Computed values

An O atom (bonded to 1 Ga and 2 Zn; to 2 Ga and 2 Zn without the defect; 2.98 Å from the defect) at an O vacancy holding two H (charge +2; as one H on metal and a hydroxyl; the missing O was bonded to 2 Ga and 1 Zn; nearest metals Ga at 1.9 Å, Ga at 1.9 Å, Ga at 3.5 Å, Zn at 3.8 Å and Ga at 3.8 Å) in a-GaZnO (Ga:Zn = 1:1) was studied in r2SCAN (remark: such values missed their lab check; a learned potential made the glass; includes a lasting rearrangement of the glass), where its quadrupole coupling C_Q of ¹⁷O equals -4.43 MHz and its field-gradient asymmetry η equals 0.39.
An O atom (bonded to 2 In and 1 Ga at 1.80 to 2.09 Å) in amorphous InGaZnO_x (In/Ga/Zn molar ratio 3/2/1) (defect-free, quenched sample 8) was studied in r2SCAN with semicore states (remark: such values missed their lab check; a learned potential made the glass), where its quadrupole coupling C_Q of ¹⁷O equals 4.16 MHz.